First-principles data

Calculations on NaSc2Mg2B6 [P-6m2] with r²SCAN+rVV10 yield an E<sub>f</sub> of -0.52 eV atom⁻¹. Calculations on Al<sub>2</sub>HgLi<sub>2</sub>S<sub>5</sub> [Cm] with r2SCAN meta-GGA yield an E<sub>f</sub> of -1.19 eV atom⁻¹. With r²SCAN+rVV10, we obtain for Na<sub>2</sub>GeSe<sub>3</sub> [Cmc2<sub>1</sub>] an E<sub>f</sub> of -0.84 eV atom⁻¹. With r2SCAN meta-GGA, we obtain for Al<sub>17</sub>Zn<sub>6</sub>AgO<sub>32</sub> [P-42m] an E<sub>f</sub> of -2.89 eV atom⁻¹. Calculations on La<sub>2</sub>N<sub>3</sub>H<sub>3</sub> [P-1] with r2SCAN meta-GGA yield an E<sub>f</sub> of -0.98 eV atom⁻¹. Calculations on La<sub>2</sub>K<sub>2</sub>S<sub>3</sub> [R-3m] with r²SCAN+rVV10 yield an E<sub>f</sub> of -1.94 eV atom⁻¹. With SCAN, we obtain for LaBa<sub>6</sub>O<sub>7</sub> [I4/mmm] an E<sub>f</sub> of -2.82 eV atom⁻¹. Calculations on Ca<sub>4</sub>Cd<sub>5</sub>O<sub>9</sub>HF [P-3m1] with HSE06+D3 yield an E<sub>f</sub> of -2.05 eV atom⁻¹.